r2SCAN+rVV10 gives CdHg2MgTe4 (#121) a mean Bader charge on magnesium atoms of 1.60 e, a mean Bader charge on mercury atoms of 0.19 e, a mean Bader charge on cadmium atoms of 0.60 e and a mean Bader charge on tellurium atoms of -0.64 e. r2SCAN predicts that ordered Hf0.5Ti0.5B2 (#71) has a mean Bader charge on hafnium atoms of 1.70 e, a mean Bader charge on titanium atoms of 1.52 e and a mean Bader charge on boron atoms of -0.80 e.